SiH₃F on the Si-terminated ZrSi₂(021) surface (axes c < a < b) was studied in RPBE//rev-vdW-DF2 (remark: the same calculation in rev-vdW-DF2 missed its lab check), where its adsorption energy (negative if bound) equals 0.00 eV and its formation energy (against HF(g), SiH4(g) and H2(g)) equals -0.98 eV.

Within LAK ΔSCF on r2SCAN geometries, an O atom (bonded to 3 Zr at 2.07 to 2.23 Å; 0.6 Å from the defect's centre; 4.5 Å into the amorphous ZrO2 from the electrode's outer plane) at an O vacancy (3.9 Å into the amorphous ZrO2 from the electrode's outer plane) in a stack of metal-insulator-metal stack (amorphous ZrO₂, TiN(001) electrodes, O excess of 5.2 atoms/nm²) (remark: atoms' shifts narrowly missed their lab check; one small model of the interface; includes a wider rearrangement of the stack; atoms move off their sites; the defect has rebonded away from its first site; the shift's zero is unsure by a few tenths of an eV) is found to have a core-level O 1s binding-energy shift (relative to the mean line 3 to 5.5 Å from the metal in the amorphous ZrO2 without the defect) of 0.39 eV.

a Ga vacancy near the interface of SiO₂ on the polar faces of GaN (3.3 Å into the GaN from interface 1, the Ga face, (0001), of GaN against SiO2, at a site bonded to 4 N) was studied in HSE06 hybrid DFT (remark: one site in one model; one charge is only metastable; the defect moves or rebonds away from this site; not converged with the cell's size; this method missed its lab check), where its transition level above valence band of GaN (+4/+3) equals -0.20 eV, its transition level below conduction band of GaN (+4/+3) equals 3.41 eV, its transition level above valence band of amorphous SiO2 (+4/+3) equals 0.82 eV and its transition level below conduction band of amorphous SiO2 (+4/+3) equals 6.65 eV.

Within DD-PBE0 on HSE06 geometries, a pair made of an Y-for-Zr substitution and a H interstitial defect in ordered Hf₀.₅Zr₀.₅O₂ (Pc) (polar orthorhombic phase, Hf and Zr in alternate (001) planes, charge +1, spin 1/2, about C1 symmetry, nucleus: Hf with 7 O at 2.09 to 2.26 Å, 2.1 Å from the atom with the most spin) (remark: a lower, rearranged state exists) is found to have a net spin on the atom (in its Voronoi cell) of -0.009 electrons.

A C-for-N substitution in hexagonal BN (net spin 0 μB at charge +1 and 1 μB at charge 0) was studied in DD-r2SCAN + one-dimensional multiphonon theory with HSE06 coupling (remark: such values missed their lab check badly, and real capture can be far faster), where its direct multiphonon capture cross-section at 300 K (hole capture at charge 0) equals 2.2e-15 cm².

Within r2SCAN on HSE06 geometries, a Fe-for-Ga substitution in β-Ga₂O₃ (C2/m) (charge -1, spin 2, on the Ga site with 6 O at a mean 2.00 Å, about Cs symmetry, nucleus: Fe with 6 O at 2.01 to 2.22 Å, part of the defect and with the most spin) (remark: transition-metal guests' couplings missed their lab check; the orbital term is left out, and may be large) is found to have an isotropic ⁵⁷Fe hyperfine coupling a of -18.9 MHz and an axial ⁵⁷Fe hyperfine coupling b (A∥ = a + 2b) of 4.89 MHz.

Within detailed balance with unit sticking on optB88-vdW//rev-vdW-DF2, Al(N(CH3)2)2Cp adsorbed on Al/Cu-terminated η2-CuAl(001) (axes b < c < a) (remark: the same calculation in rev-vdW-DF2 missed its lab check on binding energies; an adsorbate's ring lies on the surface, and has nearly left its metal) is found to have a log10 of the desorption rate constant in s⁻¹ (200 °C) of -13.5, a log10 of the desorption rate constant in s⁻¹ (300 °C) of -7.3 and a log10 of the desorption rate constant in s⁻¹ (400 °C) of -2.9.

Within r2SCAN meta-GGA, a Ga atom (with a share of the trapped electrons; neighbours O at 1.93, 2.03, 2.03 and 2.07 Å; nearest metal Ga at 2.60 Å; 1.21 Å from the defect) at an O vacancy with one H 3.7 Å away (charge -1; as H on metal; the missing O was bonded to 1 In, 1 Ga and 2 Zn; the metals nearest to the vacant site are Ga at 1.2 Å, Ga at 1.7 Å, Ga at 2.8 Å, Zn at 3.0 Å and In at 3.3 Å) in melt-quenched amorphous InGaZnO₄ (quench rate 3 K/ps) (remark: a learned potential made the glass; it may ionize in a larger cell; metals trap two of the electrons, and in HSE06 such forms are almost never as stable as charge +1) is found to have a gain of s electrons in the atom's sphere (relative to the same atom without the defect) of 0.08.